Calculated properties

We ran PBEsol on YSbO<sub>2</sub>F<sub>2</sub> in P-4m2 (remark: doubtful: two programs disagree under PBEsol) and found that its k (193 nm) is 1.325.

We ran PBEsol on Rb<sub>2</sub>TiF<sub>6</sub> in Fm-3m (remark: doubtful: two programs disagree under PBEsol) and found that its k (193 nm) is 0.408.